{"compound": "HfTa₂Cu₃Zn₆ intermetallic", "space_group": "Cmm2", "method": "DFT-r2SCAN", "D_calc [g cm⁻³]": 10.71, "⟨d_NN⟩ [angstrom]": 2.594, "cell parameter a [angstrom]": 4.061, "b lattice parameter [angstrom]": 12.13, "c [angstrom]": 7.071, "mean distance between the copper site and the 13 closest atoms [angstrom]": 2.752}
{"compound": "SrCaAgMg intermetallic", "space_group": "Cm", "method": "DFT-PBEsol", "D_calc [g cm⁻³]": 3.499, "⟨d_NN⟩ [angstrom]": 3.035, "cell parameter a [angstrom]": 13.07, "b lattice parameter [angstrom]": 9.327, "c [angstrom]": 8.627, "lattice angle β of the conventional cell [degrees]": 110.3}